First-principles data

| formula | system | theory | remark | result |
|---|---|---|---|---|
| the reaction CCO* → C2* + O* on Rh(211) precovered with 3.7 CHC per nm² | 1.07 nm² cell | r²SCAN+rVV10//rev-vdW-DF2 | the same calculation in rev-vdW-DF2 missed its lab check on clean surfaces' barriers; the barrier may be too high, as the path starts above the reactants' lowest state; the layer rearranges into a higher form than its reference, and a lower one may exist; the slab's lower magnetic state isn't used | activation energy from the adsorbed reactant 2.68 eV; transition-state energy relative to the separately adsorbed products 1.58 eV; transition-state destabilisation relative to the clean surface, both energies referenced to the gas (positive = less stable) 1.32 eV |
| reaction Ru(EtCp)2* → Ru(EtCp)* + (EtCp)* on Ru(0001) precovered with 7.5 CO per nm² | surface cell area 1.59 nm² | RPBE//rev-vdW-DF2 | DFT didn't follow the whole path; the reactant is unbound in this method, so this means little | activation energy from the adsorbed reactant 1.52 eV |